According to PBEsol, a thin film exposing the (110) face of rhodium aluminide (≈8 Å thick, Al → Zr substitution at the outermost Al sites) has a workfunction of 4.03 eV.

According to LDA, a (001) slab of tungsten molybdenum silicide (W2MoSi6) (C222) (t_film = 6.6 Å) has a workfunction of 4.47 eV.

At the r2SCAN level, a Zr2AlN MAX phase(10-10) slab (t_film = 14.1 Å) shows a workfunction of 3.84 eV.

In the lab, Al (fcc, Fm-3m) shows a work function of 4.08 eV. According to PBE, the (10-10) surface of hcp Al (P63/mmc) (9.8 Å film) has a workfunction of 4.12 eV.

According to rev-vdW-DF2, a 2D sheet of tantalum molybdenum selenide (TaMoSe4) (Cm) (2-layer slab) has a workfunction of 5.66 eV.

According to PBEsol, a (11-20) slab of titanium nickel silicide (TiNiSi4) (R-3m) (t_film = 7.3 Å) has a workfunction of 4.58 eV.

According to RPBE, Sc-site Pb (next to 4 S and 2 Se) in a sheet of Sc4S3Se3 (1 of 8 replaced) (remark: doubtful) has a workfunction of 5.81 eV.

At the r2SCAN level, an intermetallic NbCo2Al(110) slab (P4/mmm) (t_film = 5.9 Å) shows a workfunction of 4.34 eV.

At the PBEsol level, the (11-20) surface of MgMnMo2N4 (P-3m1) (5.7 Å film) shows a workfunction of 4.14 eV.

According to optB88-vdW, a (110) slab of hafnium zirconium nitride (HfZrN2) (P4/mmm) (t_film = 4.5 Å) has a workfunction of 2.99 eV.

According to PBEsol, a TaSi3C2Ge2(11-20) slab (P3m1) (t_film = 8.4 Å) has a workfunction of 4.65 eV.

At the PBE level, a thin film exposing the (110) face of indium arsenide (≈13 Å thick, As → N substitution at the outermost As sites) shows a workfunction of 4.55 eV.

According to PBEsol, a W3GeSi5(010) slab (Cm) (t_film = 4.6 Å) has a workfunction of 4.59 eV.

According to PBEsol, an intermetallic PdAu2(001) slab (I4/mmm) (t_film = 12.1 Å) has a workfunction of 5.29 eV.

According to r2SCAN, an intermetallic Sc2Nb2AuAg(010) slab (Cm) (t_film = 6.1 Å) has a workfunction of 3.61 eV.

At the PBE level, the (110) surface of BeCo (Pm-3m) (11.0 Å film) shows a workfunction of 4.94 eV.

According to PBEsol, an intermetallic MoFeAl6(010) slab (C2/m) (t_film = 9.1 Å) (remark: doubtful) has a workfunction of 4.45 eV.

At the r²SCAN+rVV10 level, an intermetallic WCoCuAl(110) slab (P4mm) (t_film = 7.9 Å) (remark: doubtful) shows a workfunction of 4.52 eV.

At the r²SCAN+rVV10 level, an anti-CdI2-type silver(I) oxide(10-11) slab (t_film = 12.1 Å) shows a workfunction of 5.34 eV.

At the optB88-vdW level, a (100) slab of palladium nickel germanide (PdNiGe2) (Pmn2_1) (t_film = 14.3 Å) shows a workfunction of 4.79 eV.

At the PBE level, a B20 ruthenium monosilicide(001) slab (t_film = 9.4 Å) shows a workfunction of 4.50 eV.

At the PBEsol level, a (11-20) slab of tungsten molybdenum nitride (WMoN2) (P3m1) (t_film = 7.3 Å) shows a workfunction of 4.25 eV.

According to PBEsol, an intermetallic Rb5Sr2Bi3(100) slab (I4/mmm) (t_film = 8.8 Å) has a workfunction of 2.32 eV.

According to RPBE, a (11-20) film of In2PAs (about 10 Å thick ({110} on the underlying cubic axes), with Ga for the outermost In) has a workfunction of 4.64 eV.